Simulation summary

tetragonal Ce2GaSb4As (No. 107), -3.6% biaxial strain in the (001) plane, other dimensions held
functional: r2SCAN meta-GGA
remark: doubtful
density of states N(E) averaged over approximately EF ± 0.2 eV: 0.823 states/eV per atom

hexagonal Ag2O (P-3m1), on the lattice of Ag2F
functional: PW91
density of states N(E) averaged over approximately EF ± 0.2 eV: 0.845 states/eV per atom
⟨vF⟩: 2.478 10⁵ m/s